HSE predicts that TiCaN₂ (I-42d, tetragonal) (remark: doubtful) has a CBM effective mass of 1.23 m_0.